Task: estimate the PET-OMat-S (machine-learned potential) result for Ni$_{5}$Pt$_{6}$Zn in No. 71.
Answer: volume 13.5 Å³ per atom